Simulation summary

crystal; symmetry; system; functional; remark; result
α-cristobalite SiO2(101) with 4.9 single silanols per nm²; -; "reaction O-Mn(EtCp)* + H2 → O-MnH* + EtCpH (co-reactant's ligand exchange; following O-H* + Mn(EtCp)2 → O-Mn(EtCp)* + EtCpH; the grafted Mn is bonded to one O and one OH of the surface), 1.63 nm² cell"; transition-state theory on HSE06-D3(BJ)//r2SCAN+rVV10; "r2SCAN+rVV10 missed its lab check on barriers; the products lie above the transition state"; "log10 of the rate of crossing the barrier in s⁻¹ (from the gas at 1 Torr, per free site, 100 °C) -9.5; log10 of the rate of crossing the barrier in s⁻¹ (from the gas at 1 Torr, per free site, 200 °C) -6.6; log10 of the rate of crossing the barrier in s⁻¹ (from the gas at 1 Torr, per free site, 300 °C) -4.8; log10 of the rate of crossing the barrier in s⁻¹ (from the gas at 1 Torr, per free site, 400 °C) -3.5"
Ir; Fm-3m; randomly placed Nb atoms on Ir sites, 2.9 per 100 lattice sites; r2SCAN on PBEsol geometries; -; "rough share of the projected density of states at the Fermi level (on Ir) 98 %; rough share of the projected density of states at the Fermi level (on Nb) 2 %"
amorphous In-Ga-Zn oxide (In:Ga:Zn = 1:1:4); -; "O atom (bonded to 4 Zn; 2.86 Å from the defect) at an O vacancy holding one H (charge -1; as H on metal; the missing O was bonded to 1 In and 2 Zn; nearest metals Zn at 1.6 Å, Zn at 1.8 Å, In at 1.8 Å, Zn at 2.8 Å and In at 2.9 Å)"; HSE06 on r2SCAN geometries; "such values missed their lab check; a learned potential made the glass; metals trap two of the electrons, and in HSE06 such forms are almost never as stable as charge +1"; quadrupole coupling C_Q of ¹⁷O -3.01 MHz
Ca/Ta co-substituted HfO2 (monoclinic, P21/c) with cation fractions of 6.25% and 12.5%, respectively; -; cell and ions relaxed to zero stress, single Hf26Ta4Ca2O64 SQS cell; PBEsol; not checked against measurements; mean optical permittivity 5.02
Cu2O(111) (clean surface); -; "O atom (bonded to C, and to Cu of the surface; accepting an H bond from O) of intact adsorbed acetylacetone (enol), at a coverage of 0.81/nm²"; r2SCAN+rVV10; "another termination may be more stable; the surface is metastable, as it has a lower form; includes a rearrangement of the slab"; "bond length O-C 1.27 Å; bond length O-Cu (to the surface) 1.85 Å; hydrogen-bond length from H to its acceptor (accepted from O) 2.17 Å; height above the adsorbate-free surface's top heavy atom 1.1 Å"
m-phase ZrO2(010) film between TiN(001) contacts with 5.5 added oxygen atoms per square nanometer; -; "Zr atom (bonded to 8 O at 2.10 to 2.53 Å; bonded to the added O; 2.9 Å into the monoclinic ZrO2(010) from the electrode's outer plane) at interstitial O (2.5 Å into the monoclinic ZrO2(010) from the electrode's outer plane) in a stack"; r2SCAN ΔSCF; "atoms' shifts narrowly missed their lab check; one small model of the interface; includes a wider rearrangement of the stack; atoms move off their sites; a final state screened by an electron from the metal, up to 1 eV under the poorly screened one; the oxide's binding energies are probably too high"; difference of the Zr 3d binding energy from that of gaseous ZrF4 (the solid's counted from the Fermi level, and the gas's from the vacuum level) -8.78 eV
a-In–Ga–Zn–O with cation ratio In:Ga:Zn = 4:2:3; -; "In atom (bonded to 4 O; to 5 O without the defect; 2.52 Å from the defect) at an O vacancy with one H 2.8 Å away (charge -1; as H on metal; the missing O was bonded to 3 In; the metals nearest to the vacant site are In at 1.9 Å, In at 2.0 Å, In at 2.5 Å, In at 3.1 Å and In at 3.2 Å)"; HSE06 on r2SCAN geometries; "such values missed their lab check, which had only other elements; a learned potential made the glass; metals trap two of the electrons, and in HSE06 such forms are almost never as stable as charge +1"; quadrupole coupling C_Q of ¹¹⁵In 271 MHz
H-covered GaP(001)-2×2; -; "reaction Ga(C2H5)3(g) + H* → Ga(C2H5)2* + C2H6(g) (exchange with a surface group; the molecule's C atom bonds to the surface group's H atom, and the rest of the molecule stays on the surface) at a surface P atom, 1 H atom per dimer, A_cell = 1.18 nm²"; HSE06-D3(BJ)//r2SCAN+rVV10; "not checked against measurements; includes a rearrangement after desorption"; desorption energy of the gaseous product -0.05 eV
intermediate in H3PO4-assisted hydrolysis of the Si-Ge bond of Si(GeH3)2(OH)-GeH3, a SiGe cluster model, in aqueous solution; -; "3 further explicit waters, etchant at 1 mol/L, direct path with no adduct; at this point: with the bond broken and a new group on the center"; ωB97M-V/SMD//B3LYP-D4; -; "intrinsic atomic orbital charge on the central Si 1.08 e; intrinsic atomic orbital charge on the leaving Ge -0.33 e"
hexagonal lanthanum oxide; P-3m1, no. 164; yttrium–hafnium complex (YLa–HfLa), charge 0, spin 1/2, about C1 symmetry, nucleus: Hf with 6 O at 2.10 to 2.16 Å, part of the defect, 3.78 Å from the atom with the most spin; PBEsol on HSE06 geometries; the isotropic part lacks core polarization; "isotropic ¹⁷⁷Hf hyperfine coupling a 15.0 MHz; axial ¹⁷⁷Hf hyperfine coupling b (A∥ = a + 2b) 0.23 MHz"
gaseous Zn(SiCl3)Cl; -; name: chloro(trichlorosilyl)zinc; binary-encounter-Bethe (BEB) theory on Hartree-Fock orbitals with an ωB97M-V threshold; this method missed its lab check; peak total electron-impact ionization cross section 16.9 Å²
cubic yttrium oxide; Ia-3, no. 206; oxygen–aluminum complex (O(i)–Al(Y)), charge state 0, at the Y site coordinated by 6 O at 2.25–2.33 Å; r2SCAN; such values missed their lab check; "initial-state O 1s binding-energy shift from the perfect crystal (one atom 1.0 Å from the defect's centre) 2.47 eV; initial-state O 1s binding-energy shift from the perfect crystal (one atom 2.0 Å from the defect's centre) -0.01 eV; initial-state O 1s binding-energy shift from the perfect crystal (one atom 2.2 Å from the defect's centre, the lower in value of 2 sorts there) 0.14 eV; initial-state O 1s binding-energy shift from the perfect crystal (one atom 2.2 Å from the defect's centre, the higher in value of 2 sorts there) 2.23 eV; initial-state O 1s binding-energy shift from the perfect crystal (one atom 2.3 Å from the defect's centre) 0.06 eV; initial-state O 1s binding-energy shift from the perfect crystal (one atom 2.7 Å from the defect's centre, the lower in value of 2 sorts there) -0.58 eV"